With HSE, we obtain for InLiO2 (R-3m) a lattice constant a of 3.175 Å, a lattice constant c of 14.97 Å, a density of 5.860 g/cm³ and a mean distance to the nearest neighbour of 2.201 Å.
With rVV10, we obtain for SnS2 (R-3m) a lowest optical phonon at the zone centre (negative if imaginary) of 24.88 cm⁻¹.